{"compound": "V4InC3 (vanadium indium carbide)", "space_group": "P6_3/mmc, hexagonal", "system": "(0001) in-plane biaxial strain of +1.5%", "method": "PW91", "density of states within about 0.4 eV of the Fermi energy [states/eV per atom]": 0.533}
{"compound": "Ba2La2MnO6 (barium lanthanum manganese oxide)", "space_group": "I4/mmm, tetragonal", "method": "GGA-PBEsol", "remark": "doubtful", "density of states within about 0.4 eV of the Fermi energy [states/eV per atom]": 0.199, "DOS spin polarization near E_F [%]": -34.22}